DFT results

DFT (r2SCAN) run on AgNi4S8 (001) surface (space group F-43m), t_film = 4.8 Å finished: work function = 5.8 eV
PET-OMat-S (machine-learned potential) run on Pd4Cu3Al2 (space group P-3m1) (remark: without LO-TO splitting) finished: top zone-centre optical mode = 278 cm⁻¹
PBEsol+DMFT run on Cr5N4Ta3 (space group P4mm) finished: largest lasting magnetic moment of any d shell in the paramagnetic regime = 2.353 Bohr magnetons, largest instantaneous d-electron local moment = 2.845 Bohr magnetons
DFT (PBEsol) run on As2Ga5P2Sb (100) surface (space group C2), t_film = 17.9 Å finished: computed band-gap energy = 1.0 eV
PET-OMat-S (machine-learned potential) run on AlCo3Ga3Ir (space group Pmmm) finished: compression modulus = 181 GPa
DFT (PBEsol) run on CoFe, (110) film, about 8 Å thick, with Ru for the outermost Fe finished: work function = 5.0 eV
DFT (PBEsol) run on GeNi6Rh8Sn (space group Cmmm) finished: enthalpy of formation = -0.1 eV atom⁻¹
MS-PBEl run on In2Sc9Zr (space group P4/mmm), Hf_Sc defect (site 1 of 4), on 1 of 18 sublattice sites (remark: doubtful: it includes the strain energy of another functional's geometry) finished: ΔE_sub = 0.0 eV
DFT (PBEsol) run on Rh4TiZr3 (110) surface (space group P4/mmm), t_film = 6.6 Å finished: surface energy γ = 1.8 J m⁻²
optB88-vdW run on InPd2Ti (110) surface (space group Fm-3m), t_film = 6.7 Å (remark: doubtful: it includes the strain energy of another functional's geometry) finished: surface energy γ = 1.4 J m⁻²
HISS run on NiZnAs (space group F-43m), Ag substituting for Ni, 1 in 8 finished: density of states N(E) averaged over approximately E_F ± 0.4 eV = 0.281 states/eV per atom
mBEEF run on Ba2PdSe (space group R-3m), neutral Pd vacancy, 28-atom cell (remark: doubtful: the moment doesn't fit the electron count, so bands are partly filled on this k-mesh) finished: net magnetic moment of the simulation cell (spin only) = 0.999 Bohr magnetons, largest atomic spin magnetic moment = 0.016 Bohr magnetons
DFT (PBEsol) run on YAgAl (space group P-62m), (10-10) surface, 6.2 Å film (remark: doubtful) finished: density of states N(E) averaged over approximately E_F ± 0.2 eV = 0.844 states/eV per atom
DFT-LDA run on I6KMnSb (space group P312), Sb_I^{0} defect, calculated in a cell of 27 atoms (remark: doubtful: the run may have ended in a false, metastable or unconverged electronic or spin state) finished: net magnetic moment of the simulation cell (spin only) = 15 Bohr magnetons
hybrid DFT (HSE06) run on dicalcium manganate (010) surface (space group Pbam), t_film = 4.6 Å finished: average nearest-neighbor distance = 1.978 Å, slab thickness between the outermost nuclei = 3.318 Å, separation of the closest pair of atoms = 1.872 Å
HSE12 run on MgO4SnZn2 (010) surface (space group Cm), t_film = 5.0 Å finished: computed band-gap energy = 3.3 eV
PBEsol+DMFT run on NbMoSeTe3 (space group P3m1), Sb substituting for Nb, 1 in 4 finished: largest lasting magnetic moment of any d shell in the paramagnetic regime = 0.128 Bohr magnetons, largest instantaneous d-electron local moment = 1.797 Bohr magnetons
hybrid DFT (HSE06) run on KAuI4 (space group P21/c), (001) surface, 20.3 Å film finished: IP = 6.1 eV
DFT (r2SCAN) run on Mo2RhTa3 (space group Cmmm) finished: enthalpy of formation = -0.3 eV atom⁻¹
DFT (PBEsol) run on BaCu2Pt3 (space group P6/mmm), Rb_Ba defect, on 1 of 6 sublattice sites finished: density of states N(E) averaged over approximately E_F ± 0.4 eV = 0.556 states/eV per atom
DFT (PBEsol) run on Ba2O6RuTi (space group I4/mmm), O_i^{0} defect, 30 atoms per supercell, pure elements as reference finished: E_f = 2.2 eV
PET-OMat-S (machine-learned potential) run on BaRh3Zn2 (space group P6/mmm) finished: elastic modulus C44 = 48.90 GPa, Voigt-Reuss-Hill Poisson ratio ν_VRH = 0.308, polycrystalline longitudinal sound velocity = 4.397 km s⁻¹, S-wave velocity of the polycrystalline material = 2.315 km s⁻¹, Debye characteristic temperature from elastic data = 290.5 K
HISS run on TlHClBr (space group Cm) finished: conduction-band effective mass = 0.61 mₑ
DFT (r2SCAN) run on Mo8TaW2 (001) surface (space group C2/m), t_film = 5.9 Å finished: surface energy γ = 3.6 J m⁻²
DFT (PBEsol) run on Rh9Si2Sn3Y3 (space group P-62m), Lu_Y defect, on 1 of 6 sublattice sites finished: ΔE_sub = 0.0 eV
HSE03 run on Mn2AuC (space group R-3m), (11-20) surface, 7.2 Å film (remark: doubtful: it includes the strain energy of another functional's geometry) finished: surface energy γ = 1.6 J m⁻²
HISS run on In2PdZr (001) surface (space group Cmcm), t_film = 10.4 Å finished: computed band-gap energy = 0.0 eV
hybrid DFT (HSE06) run on CdSn4Te5 (110) surface (space group I4), t_film = 13.9 Å finished: IP = 4.4 eV
SevenNet-0 (machine-learned potential) run on MgNbPd6 (space group P4/mmm), Mo_Nb defect, on 1 of 4 sublattice sites finished: ΔE_sub = 1.3 eV
vdW-DF3-opt2 run on La2Sc2BiSb (space group I4mm), (100) surface, 4.5 Å film finished: work function = 3.3 eV
DFT (r2SCAN) run on SrGaSi (space group P-6m2), (11-20) surface, 22.9 Å film finished: average nearest-neighbor distance = 2.729 Å, slab thickness between the outermost nuclei = 21.64 Å, separation of the closest pair of atoms = 2.384 Å
SOGGA11 run on CGaTa2 MAX phase, As_Ga defect, on 1 of 8 sublattice sites finished: density of states N(E) averaged over approximately E_F ± 0.4 eV = 0.392 states/eV per atom